Simulation summary

Formula, Space group, Case, Theory, Remark, Result
Bi2O6PbSn, "R32, No. 155", at p = 6 GPa, PBE, doubtful, m_e* 1.33 m₀
Nb2O8Pb3, "C2, No. 5", -, PBE, -, volume per atom 17.3 Å³ per atom